Calculated properties

[r²SCAN+rVV10] amorphous Al2O3, reaction Al-O + HBr → Al-Br + H-O of one molecule with one Al-O bond, at one 1.79 Å bond picked as typical, with the attacked Al bonded to 4 O, and the leaving O to 3 Al at angles of 125° and 134° to the bond (remark: this method missed its lab check on reaction energies; a learned potential made the glass; other bonds change too; the search is unsure in glasses with a metal; the molecule falls apart with no barrier): overall reaction energy from the free gas molecule and guest-free glass to the product (negative if downhill) = 3.19 eV
[PBE0-D3(BJ)//ωB97X-D3(BJ)] CF3CH=CF2 → CF3CCF2 + H (gas phase), parent molecule: 1,1,3,3,3-pentafluoropropene (remark: not checked against measurements): BDE at 0 K = 4.90 eV
[PBE0-D3(BJ)//ωB97X-D3(BJ)] gaseous TiF4(NHMe2), name: (dimethylamine)tetrafluorotitanium (remark: not checked against measurements): IP_vert = 10.90 eV, adiabatic ionization energy (cation is a weakly bound complex of fragments) = 8.61 eV, VEA = 0.31 eV, electron affinity (adiabatic) = 1.03 eV, vertical detachment energy (VDE) of the anion = 1.87 eV
[r²SCAN-D4//ωB97X-D3(BJ)] e + CoI(CO)2 → CO + CoI(CO)+ + 2e (dissociative ionization, gas phase) (remark: not checked against measurements; a ground state's spin is unsure): 0 K thermochemical limit for the reaction = 9.94 eV
[LAK on r²SCAN geometries] amorphous phase of InGaZnO4 (3 K/ps quench), In atom (bonded to 5 O; to 6 O without the defect; 3.98 Å from the defect) at an O vacancy holding one H (charge +1; as H on metal; the missing O was bonded to 2 Ga and 1 Zn; nearest metals Ga at 1.8 Å, Ga at 2.0 Å, Zn at 2.7 Å, Zn at 2.9 Å and Zn at 3.2 Å) (remark: such values missed their lab check, which had only other elements; a learned potential made the glass): quadrupole coupling constant C_Q of ¹¹⁵In = -409 MHz
[r²SCAN+rVV10] In_2 supported on bare W2N(001) with the tetragonal β-Mo2N structure, lowest form found, unreacted with the surface (remark: this method missed its lab check; the slab's magnetism may be an artefact; the surface is metastable, as it has a lower form): island binding energy per atom with respect to well-separated adatoms (> 0 if bound) = -0.11 eV, energy required to detach a single atom from the cluster onto the bare surface as an isolated adatom = -0.22 eV, binding energy per atom relative to free atoms (positive = bound) = 3.40 eV
[r²SCAN+rVV10] amorphous Si3N4, surface groups: 4.3 NH2/nm² + 4.3 NH/nm², HfCl4 adsorbed on a full inhibitor layer of benzotriazole (bound by benzotriazole + NH2* → C6H4N3* + NH3; 3.4 per nm²), 1.16 nm² cell (remark: not checked against measurements; one patch of a glass that a learned potential made; the slab has a lower form): molecular ΔE_ads (negative for binding) = -0.66 eV
[harmonic transition-state theory on RPBE//rev-vdW-DF2] Rh(211) surface reaction cyclo[CH(O)CH2CH2CHCHCH2CH2CH]* → 1,5-cyclooctadiene* + O*, cod: 1,5-cyclooctadiene: log10 k_fwd (s⁻¹) at 200 °C = 5.0, log10 k_fwd (s⁻¹) at 300 °C = 6.5, log10 k_fwd (s⁻¹) at 400 °C = 7.5, log10 of the reverse rate coefficient in s⁻¹ per surface site at 300 °C, for unit coverages of the reacting species = -2.4
[HSE06 hybrid DFT] missing oxygen atom in amorphous In-Zn oxide with an In-to-Zn atomic ratio of 1:1, mean over samples (remark: a learned potential made the glass; not checked against measurements; the RPA puts such levels lower in energy; some of its traps are shallow in r2SCAN, and may ionise in a larger cell): depth of the thermodynamic transition level ε(+2/0) below the CBM, using the most stable site for each charge = -0.37 eV
[transition-state theory on r²SCAN+rVV10] amorphous TiO2 surface with an OH density of 4.1 nm⁻², bis(tert-butylimido)bis(dimethylamido)molybdenum adsorbed, 1.46 nm² cell (remark: not checked against measurements; one patch of a glass that a learned potential made): Arrhenius desorption activation energy of the intact molecule at 250 °C = 1.69 eV, lg(A/s⁻¹) for desorption of the undissociated molecule, T = 250 °C = 24.5, log10 of the molecular desorption rate constant in s⁻¹ at 150 °C = 4.4, log10 of the molecular desorption rate constant in s⁻¹ at 250 °C = 8.2, log10 of the molecular desorption rate constant in s⁻¹ at 350 °C = 10.8, log10 of the molecular desorption rate constant in s⁻¹ at 450 °C = 12.7
[r²SCAN+rVV10] bare Cu(111), reaction H2 → H* + H* (dissociative adsorption), 0.88 nm² cell (remark: this method missed its lab check on barriers): activation energy from the adsorbed state = 0.37 eV, TS energy vs. separated reactants = 0.33 eV, E_a,rev = 0.68 eV, overall activation energy, largest rise from any state to a later one = 0.37 eV
[r2SCAN meta-GGA] a-In–Ga–Zn–O with cation ratio In:Ga:Zn = 1:3:6, Ga atom (neighbours O at 1.83, 1.83 and 1.85 Å; H at 1.69 Å; nearest metal Zn at 3.02 Å; 1.69 Å from the defect) at an O vacancy holding one H (charge 0; as H on metal; the missing O was bonded to 1 Ga and 3 Zn; nearest metals Zn at 1.8 Å, Ga at 1.9 Å, Zn at 2.2 Å, Zn at 2.7 Å and Zn at 3.5 Å) (remark: a learned potential made the glass; it may ionize in a larger cell; this form is never the stable one in HSE06): N_s↑ − N_s↓ in the atom's PAW sphere = 0.015 electrons, l = 1 projected spin population in the atom's PAW augmentation sphere = 0.025 electrons, d-projected spin population within the atomic PAW sphere = 0.005 electrons
[r²SCAN molecular dynamics] H/Si(110) with one H atop every surface Si atom, recoil ejection of SiH from the surface, kick along the outward normal to the group SiH as a whole, which has 3 Si-Si bonds to the surface and whose Si lies 1.22 Å below the highest atom, 1.25 nm² cell at 0 K, one trajectory after a recoil of 10.53 eV: greatest atomic displacement in the substrate at the instant the recoiling SiH escapes = 0.46 Å
[r2SCAN meta-GGA] F-doped amorphous In-Ga-O (one F_O, In:Ga = 3:1), at an O site originally bonded to Ga at 1.89 Å, Ga at 1.98 Å, In at 2.15 Å, In at 2.45 Å (remark: a learned potential made the glass; not checked against measurements; one site in one model; in a larger cell the conduction band may take its electrons): E_CBM - E(+/−) = -1.71 eV
[r²SCAN + a Boltzmann size-effect model] AlTa2C MAX phase (P63/mmc, No. 194), (10-10) top surface, current along [-12-10], single crystal with fully diffuse surfaces (remark: not checked against measurements; its bulk resistivity comes from a calculation that missed its lab check): resistivity at 295 K for a film thickness of 5 nm = 17.6 uOhm cm, resistivity at 295 K for a film thickness of 10 nm = 14.1 uOhm cm, resistivity at 295 K for a film thickness of 20 nm = 12.0 uOhm cm
[optB88-vdW//r²SCAN+rVV10] W(110) (clean surface), reaction WCl5 → WCl4* + Cl* at a full inhibitor layer of aniline (bound by aniline → C6H6N* + ½ H2; 2.0 per nm²), 1.48 nm² cell (remark: not checked against measurements; the inhibitors move aside, over an unknown barrier): reaction energy to the adsorbed products, relative to the separated reactants = -4.30 eV